Q: What does DFT (r2SCAN) give for the (210) surface of Co2MnSn (Fm-3m)?
A: The workfunction is 4.22 eV.

Q: What does DFT (r2SCAN) give for CdZnTeSe (R3m, No. 160)?
A: The cell volume per atom is 28.7 Å³ per atom.

Q: What does Boltzmann transport at a constant relaxation time (r2SCAN's bands fitted to HSE06's, with spin-orbit coupling) give for stannite-type Cu2CdSiTe4 (temperature: 600, bands: hse06, doping: 19)?
A: The S (ne = 10¹⁹ cm⁻³, T = 600 K, constant τ) is -287 uV/K, the electron inertial (conductivity) effective mass at 600 K for n = 10¹⁹ cm⁻³ is 0.25 m_0, the Nv*K* (n-type, 10¹⁹ cm⁻³, 600 K) is 2.5, the maximum n-type power factor at 600 K (τ = 10 fs) is 14.8 μW/(cm K²), the maximum n-type power factor along the best axis at 600 K (τ = 10 fs) is 16.9 μW/(cm K²) and the peak σS² along the most favorable axis relative to σS² along the least favorable axis at equal n-type doping (600 K) is 1.6.

Task: estimate the r2SCAN+U result for the magnesium vanadium oxide MgV2O5 (Cmcm, No. 63).
Answer: cell volume per atom 12.6 Å³ per atom